DFT results

With PBEsol, Reuss's bound at 300 K, we obtain for Ca₂Pd₃PtAs₃ (Imm2) a Reuss lower bound on the bulk modulus at T = 300 K from GGA-PBEsol of 102 GPa.
Calculations on KWB₃O₈ (P1) with DFT-HSE06 yield a calculated energy gap of 4.90 eV.
With DFT-r2SCAN, we obtain for SrRhTl₃ (I4mm) a formation energy from the elements of -0.26 eV/atom.
Calculations on monoclinic GaTe (C2/m) with r2SCAN+rVV10 yield a total (electronic + ionic) dielectric constant of 10.7. Experiment gives it a static permittivity of 9.7 (along c).
Calculations on NaBeH₃ (Cmcm) with DFT-r2SCAN yield an atomic volume of 14.1 Å3/atom.
With r2SCAN+rVV10, we obtain for La2Te (P4/nmm) a formation energy from the elements of -1.18 eV/atom.
Calculations on Cs₂NaAsF₆ (Fm3̄m) with G₀W₀@r2SCAN (with r2SCAN's spin-orbit coupling added) yield a calculated smallest direct gap from G0W0 with spin-orbit coupling of 7.92 eV and a calculated energy of the minimum direct gap above Eg in G₀W₀ with SO coupling of 0.17 eV.
With DFT-r2SCAN, we obtain for tetragonal LiBO₂ an electron density-of-states effective mass of 0.54 m_0, an effective electron mass mn* in the direction of lowest mass of 0.47 m_0, a heaviest principal electron mass of 0.58 m_0, an energy separation to the next conduction band at the CBM of 0.97 eV, a density of states effective mass of holes mdh of 4.65 m_0 and a smallest principal effective mass of holes of 1.62 m_0.